Relaxed structures from a DFT study of Mo on Si's site in SiC (P63mc); 4H polytype, on the quasi-cubic site of Si

They can include metastable forms, forms that only their symmetry keeps from distorting, and reference structures, such as a clean host or a free molecule. Many lattices were held, and may come from another functional. Learned potentials proposed many of the starting structures, and made any amorphous part.

A supercell with the defect (80 C, 1 Mo and 79 Si atoms, charge -1, net moment 1 μB), relaxed in HSE06:
160
Lattice="-6.1558 10.6622 0 7.6948 -2.6655 -10.0772 -12.3116 -5.3311 0" pbc="T T T"
Si 3.079 5.33 -10.075
Si -1.539 2.666 -10.04
C -6.154 -5.332 -8.191
C -3.075 -5.33 -8.187
C -7.688 -2.664 -8.189
C -4.615 -2.669 -8.19
C -1.538 -2.664 -8.188
C 1.536 -2.667 -8.195
C 4.615 -2.666 -8.185
C -9.234 0 -8.184
C -6.155 0.001 -8.186
C -3.081 -0.015 -8.201
C 0.003 -0.015 -8.208
C 3.078 -0.001 -8.185
C -10.77 2.67 -8.188
C -7.701 2.667 -8.19
C -4.636 2.672 -8.205
C 1.554 2.669 -8.203
C -6.157 5.331 -8.188
C -3.094 5.343 -8.209
C 0.012 5.342 -8.202
C -1.548 2.667 -8.114
Si -4.616 -6.217 -7.559
Si -6.153 -3.558 -7.56
Si -3.076 -3.553 -7.558
Si -0.001 -3.554 -7.559
Si -7.695 -0.889 -7.557
Si -4.618 -0.896 -7.555
Si -1.54 -0.883 -7.557
Si 1.538 -0.895 -7.559
Si 4.618 -0.889 -7.558
Si -9.239 1.777 -7.557
Si -6.165 1.78 -7.556
Si 0.041 1.752 -7.563
Si 3.086 1.778 -7.557
Si -7.697 4.442 -7.558
Si -4.617 4.441 -7.559
Si 1.53 4.437 -7.556
Si -1.542 4.497 -7.56
Si -3.085 7.11 -7.558
Si 0.003 7.114 -7.555
Si -3.129 1.749 -7.549
C -7.691 -6.22 -5.662
C -9.192 -3.555 -5.663
C -6.148 -3.563 -5.663
C -3.076 -3.555 -5.661
C -10.783 -0.893 -5.662
C -7.7 -0.891 -5.662
C -4.636 -0.922 -5.663
C -1.544 -0.887 -5.66
C 1.554 -0.919 -5.664
C 0.207 1.649 -5.729
C -3.258 1.683 -5.718
C -12.295 1.81 -5.661
C -9.248 1.778 -5.661
C -6.201 1.778 -5.663
C -7.701 4.441 -5.661
C -4.624 4.44 -5.66
C -10.768 4.453 -5.661
C -1.555 4.665 -5.729
C -6.161 7.106 -5.662
C -3.097 7.134 -5.664
Mo -1.465 2.673 -5.322
Si -6.155 -5.333 -5.039
Si -10.726 -2.675 -5.028
Si -7.675 -2.667 -5.04
Si -4.619 -2.678 -5.038
Si -1.54 -2.664 -5.038
Si -12.311 0.036 -5.031
Si -9.241 -0.002 -5.042
Si -6.16 0 -5.045
Si -3.108 -0.011 -5.035
Si 0.024 -0.041 -5.025
Si 3.082 -0.002 -5.043
Si -4.652 2.65 -5.033
Si -10.77 2.681 -5.037
Si -7.715 2.665 -5.038
Si -9.232 5.336 -5.038
Si -6.159 5.329 -5.039
Si -3.098 5.368 -5.028
Si -4.62 7.993 -5.036
Si -1.541 7.999 -5.043
C -9.234 -5.332 -3.151
C -7.691 -2.665 -3.151
C -9.235 -0.001 -3.151
C -6.156 0.001 -3.154
C -13.853 2.665 -3.15
C -10.763 -2.666 -3.142
C -4.616 -2.671 -3.145
C -12.31 0.009 -3.146
C -3.083 -0.005 -3.147
C 0.001 -0.008 -3.14
C -10.77 2.67 -3.144
C -7.701 2.668 -3.145
C -4.624 2.666 -3.145
C -1.532 2.666 -3.128
C -12.311 5.331 -3.146
C -9.233 5.333 -3.146
C -6.159 5.332 -3.145
C -3.084 5.335 -3.141
C -7.695 7.995 -3.145
C -4.62 7.995 -3.146
Si -10.775 -4.442 -2.521
Si -7.696 -4.441 -2.523
Si -12.327 -1.784 -2.536
Si -9.232 -1.777 -2.518
Si -6.154 -1.775 -2.524
Si -3.077 -1.774 -2.518
Si -13.851 0.886 -2.521
Si -10.773 0.889 -2.52
Si -7.695 0.888 -2.525
Si -4.614 0.891 -2.523
Si -1.543 0.91 -2.536
Si -3.058 3.539 -2.538
Si -15.391 3.553 -2.521
Si -12.313 3.553 -2.519
Si -9.234 3.56 -2.51
Si -6.154 3.554 -2.518
Si -10.77 6.218 -2.512
Si -7.696 6.22 -2.512
Si -4.616 6.22 -2.515
Si -6.154 8.886 -2.514
C -10.772 -4.441 -0.623
C -12.299 -1.773 -0.62
C -9.229 -1.776 -0.622
C -6.157 -1.775 -0.632
C -13.847 0.889 -0.622
C -10.767 0.888 -0.626
C -7.693 0.885 -0.632
C -4.615 0.888 -0.623
C -1.536 0.882 -0.621
C -15.388 3.555 -0.623
C -12.312 3.554 -0.624
C -9.232 3.561 -0.61
C -6.155 3.554 -0.623
C -3.079 3.557 -0.623
C -13.854 6.222 -0.63
C -10.769 6.217 -0.611
C -7.696 6.218 -0.61
C -4.614 6.223 -0.623
C -9.233 8.884 -0.623
C -6.151 8.884 -0.622
Si -10.772 -2.663 -0.002
Si -7.695 -2.665 -0.002
Si -12.308 -0.005 -0.003
Si -9.231 0 -0.001
Si -6.155 -0.001 -0.005
Si -3.074 0 -0.001
Si -0.002 0.001 -0.002
Si -13.85 2.664 0
Si -10.773 2.66 -0.003
Si -7.693 2.659 -0.007
Si -4.613 2.667 -0.002
Si -1.535 2.665 -0.013
Si -15.393 5.332 -0.003
Si -12.32 5.332 -0.004
Si -6.149 5.332 -0.004
Si -3.076 5.328 -0.003
Si -10.778 8.001 -0.007
Si -7.69 8 -0.003
